{"compound": "GeCu2O4", "space_group": "C2/c", "system": "Cr dopant on a Ge site, 1-in-4 replacement", "method": "r2SCAN", "remark": "doubtful", "energy of substitution [eV]": -0.64}
{"compound": "Be2SrPAs", "space_group": "I4mm", "method": "TASK", "hole conductivity effective mass (directional harmonic mean) [m₀]": 0.295}
{"compound": "SnGa4Pd3La2", "space_group": "P-4m2", "system": "neutral interstitial H, 30 atoms per supercell", "method": "r2SCAN", "density of states N(E) averaged over approximately E_F ± 0.4 eV [states/eV per atom]": 0.470}
{"compound": "Y6C2PS3", "space_group": "C2/m", "system": "Si dopant on a C site, 1-in-6 replacement", "method": "r2SCAN", "lattice parameter a [Å]": 6.678, "b [Å]": 11.54, "lattice parameter c [Å]": 6.789, "average distance from the dopant site to its 6 nearest neighbors [Å]": 2.754, "per-atom volume change ΔV/V_0 [%]": 2.563}
{"compound": "Pt7Pd2", "space_group": "P-31m", "system": "(0001) surface, 6.8 Å film", "method": "PBEsol", "surface energy γ [J/m²]": 1.82}
{"compound": "Na2CdBr4", "space_group": "Cmmm", "system": "Pb substituting for Na, 1 in 8", "method": "PBEsol", "energy of substitution [eV]": 3.25}
{"compound": "Fe2NiTe2", "system": "V substituting for Fe in a sheet, 1 in 8", "method": "MACE-MPA-0 (machine-learned potential)", "energy of substitution [eV]": -0.69}
{"compound": "SnLa4PTe2", "space_group": "P2/m", "system": "neutral antisite P on the Te sublattice (site 2 of 2), 32 atoms per supercell, pure elements as reference", "method": "r2SCAN+SOC", "remark": "doubtful: it includes the strain energy of another functional's geometry", "formation energy [eV]": 0.35}